Simulation summary

We ran r²SCAN on Pt6YB2 in P6/mmm, no. 191 and found that its Y 4d PDOS per atom integrated over occupied states is 1.8, its EF-referenced center of mass of the occupied Y 4d partial DOS is -3.43 eV, its Pt 5d PDOS per atom integrated over occupied states is 8.9, its EF-referenced center of mass of the occupied Pt 5d partial DOS is -3.83 eV, its B 2p PDOS per atom integrated over occupied states is 2.5 and its EF-referenced center of mass of the occupied B 2p partial DOS is -5.58 eV.

When BaSrPtGe in R3m is calculated with r2SCAN+rVV10, the Ge 4p PDOS per atom integrated over occupied states is 3.6 and the EF-referenced center of mass of the occupied Ge 4p partial DOS is -2.53 eV.

We ran r2SCAN+U on GaInMnO4 in Imma, no. 74 and found that its Mn 3d PDOS per atom integrated over occupied states is 5.2, its occupied Mn 3d band centre relative to the VBM is -2.70 eV, its In 5s PDOS per atom integrated over occupied states is 0.5, its occupied In 5s band centre relative to the VBM is -6.63 eV, its In 5p PDOS per atom integrated over occupied states is 0.7 and its occupied In 5p band centre relative to the VBM is -5.02 eV.

When BiBa4Se2 in I41/amd, no. 141 is calculated with r2SCAN+rVV10, the Ba 5p PDOS per atom integrated over occupied states is 6.0, the EF-referenced center of mass of the occupied Ba 5p partial DOS is -14.71 eV, the Bi 6s PDOS per atom integrated over occupied states is 1.8, the EF-referenced center of mass of the occupied Bi 6s partial DOS is -10.61 eV, the Bi 6p PDOS per atom integrated over occupied states is 4.9 and the EF-referenced center of mass of the occupied Bi 6p partial DOS is -2.08 eV.

We ran r²SCAN on VCdO3Cl in Pnma, no. 62 and found that its Cd 4d PDOS per atom integrated over occupied states is 10, its occupied Cd 4d band centre relative to the VBM is -6.12 eV, its V 3d PDOS per atom integrated over occupied states is 2.9, its occupied V 3d band centre relative to the VBM is -3.04 eV, its O 2p PDOS per atom integrated over occupied states is 4.8 and its occupied O 2p band centre relative to the VBM is -2.12 eV.

When Ga2Cu4La3 in C2/m, no. 12 is calculated with r²SCAN, the La 5d PDOS per atom integrated over occupied states is 2.3, the EF-referenced center of mass of the occupied La 5d partial DOS is -1.90 eV, the La 4f PDOS per atom integrated over occupied states is 0.2, the EF-referenced center of mass of the occupied La 4f partial DOS is -1.63 eV, the Cu 3d PDOS per atom integrated over occupied states is 9.7 and the EF-referenced center of mass of the occupied Cu 3d partial DOS is -3.32 eV.

When KDP (KH2PO4) in P21/c, no. 14 is calculated with r²SCAN, the K 3p PDOS per atom integrated over occupied states is 6.0, the occupied K 3p band centre relative to the VBM is -10.71 eV, the H 1s PDOS per atom integrated over occupied states is 0.4, the occupied H 1s band centre relative to the VBM is -7.33 eV, the P 3p PDOS per atom integrated over occupied states is 1.1 and the occupied P 3p band centre relative to the VBM is -4.85 eV.

We ran r²SCAN on cesium tellurate (Cs2TeO4) in Pnma, no. 62 and found that its Cs 5p PDOS per atom integrated over occupied states is 5.9, its occupied Cs 5p band centre relative to the VBM is -5.75 eV, its Te 5s PDOS per atom integrated over occupied states is 0.7, its occupied Te 5s band centre relative to the VBM is -7.60 eV, its Te 5p PDOS per atom integrated over occupied states is 1.4 and its occupied Te 5p band centre relative to the VBM is -3.33 eV.

We ran r²SCAN on Hf2ZrPdCu2Al3 in Amm2 and found that its Hf 5d PDOS per atom integrated over occupied states is 3.0, its EF-referenced center of mass of the occupied Hf 5d partial DOS is -2.10 eV, its Zr 4d PDOS per atom integrated over occupied states is 3.1, its EF-referenced center of mass of the occupied Zr 4d partial DOS is -1.92 eV, its Pd 4d PDOS per atom integrated over occupied states is 9.2 and its EF-referenced center of mass of the occupied Pd 4d partial DOS is -4.36 eV.

We ran r²SCAN on Al12Ru4Ce3 in P63/mmc, no. 194 and found that its Ce 5d PDOS per atom integrated over occupied states is 2.6, its EF-referenced center of mass of the occupied Ce 5d partial DOS is -2.47 eV, its Ce 4f PDOS per atom integrated over occupied states is 1.0, its EF-referenced center of mass of the occupied Ce 4f partial DOS is -0.64 eV, its Ru 4d PDOS per atom integrated over occupied states is 7.6 and its EF-referenced center of mass of the occupied Ru 4d partial DOS is -2.38 eV.

We ran r²SCAN on Co2ZrSiB in I4mm, no. 107 and found that its Zr 4d PDOS per atom integrated over occupied states is 3.1, its EF-referenced center of mass of the occupied Zr 4d partial DOS is -3.06 eV, its Co 3d PDOS per atom integrated over occupied states is 7.9, its EF-referenced center of mass of the occupied Co 3d partial DOS is -2.23 eV, its Si 3p PDOS per atom integrated over occupied states is 2.9 and its EF-referenced center of mass of the occupied Si 3p partial DOS is -4.20 eV.

We ran r²SCAN on InMgY in P63/mmc, no. 194 and found that its Y 4d PDOS per atom integrated over occupied states is 2.4, its EF-referenced center of mass of the occupied Y 4d partial DOS is -1.80 eV, its In 5s PDOS per atom integrated over occupied states is 1.3, its EF-referenced center of mass of the occupied In 5s partial DOS is -5.80 eV, its In 5p PDOS per atom integrated over occupied states is 2.8 and its EF-referenced center of mass of the occupied In 5p partial DOS is -1.95 eV.

When CdC2O4 in P21/c is calculated with r²SCAN, the Cd 4d PDOS per atom integrated over occupied states is 10, the occupied Cd 4d band centre relative to the VBM is -6.21 eV, the C 2p PDOS per atom integrated over occupied states is 1.8, the occupied C 2p band centre relative to the VBM is -6.50 eV, the O 2p PDOS per atom integrated over occupied states is 4.8 and the occupied O 2p band centre relative to the VBM is -3.52 eV.

We ran r²SCAN on gadolinium fluorosulfide (GdSF) in P4/nmm, no. 129 and found that its F 2p PDOS per atom integrated over occupied states is 5.6 and its occupied F 2p band centre relative to the VBM is -5.66 eV.

When potassium heptafluoroprotactinate(V) (K2PaF7) in C2/c, no. 15 is calculated with r²SCAN, the F 2p PDOS per atom integrated over occupied states is 5.5 and the occupied F 2p band centre relative to the VBM is -1.35 eV.

We ran r²SCAN on GaTi3Hf3Sb2 in P-62m, no. 189 and found that its Hf 5d PDOS per atom integrated over occupied states is 3.2, its EF-referenced center of mass of the occupied Hf 5d partial DOS is -1.98 eV, its Ti 3d PDOS per atom integrated over occupied states is 2.9, its EF-referenced center of mass of the occupied Ti 3d partial DOS is -1.31 eV, its Ga 4s PDOS per atom integrated over occupied states is 1.1 and its EF-referenced center of mass of the occupied Ga 4s partial DOS is -7.03 eV.